{"formula": "C10H8N6", "sg": "P21", "xc": "HISS", "CBM effective mass [m₀]": 3.00}
{"formula": "Ga2TeSe4", "sg": "I4/m, tetragonal", "case": "under uniaxial strain of -1% in the [001] direction", "xc": "GLLB-SC", "CBM effective mass [m₀]": 0.28}
{"formula": "AgCu2PSe4", "sg": "I-42m, tetragonal", "xc": "DFT-r2SCAN", "CBM effective mass [m₀]": 0.09}
{"formula": "Cs5AuO2S", "sg": "P4/mmm, tetragonal", "xc": "DFT-r2SCAN", "CBM effective mass [m₀]": 1.00}
{"formula": "LiSeAsS", "sg": "Cm, monoclinic", "case": "+1% isotropic strain within the (100) plane", "xc": "DFT (LDA)", "CBM effective mass [m₀]": 0.08}
{"formula": "CsNaOsO4", "sg": "I-4", "xc": "vdW-DF3-opt1", "CBM effective mass [m₀]": 3.22}
{"formula": "C8H18N2Se4", "sg": "C2/m, monoclinic", "xc": "r²SCAN+D3(BJ)", "CBM effective mass [m₀]": 1.43}
{"formula": "Ca2Ti2SnO8", "sg": "C2/m, monoclinic", "case": "+3% strain along [001], no Poisson relaxation", "xc": "DFT-PBEsol", "remark": "doubtful", "CBM effective mass [m₀]": 2.08}
{"formula": "LiLuNiSn", "sg": "F-43m, cubic", "xc": "MS0", "CBM effective mass [m₀]": 0.67}
{"formula": "Cs3NbO2S2", "sg": "Imm2, orthorhombic", "case": "lattice parameters set to Cs3VO2S2 values", "xc": "DFT-r2SCAN", "remark": "doubtful", "CBM effective mass [m₀]": 0.68}
{"formula": "C6H21GaN3P", "sg": "Cc", "xc": "rVV10", "CBM effective mass [m₀]": 0.93}
{"formula": "Hf2N2Se", "sg": "P63/mmc, hexagonal", "case": "+1.6% biaxial strain parallel to (0001), zero out-of-plane strain", "xc": "MS0", "CBM effective mass [m₀]": 0.44}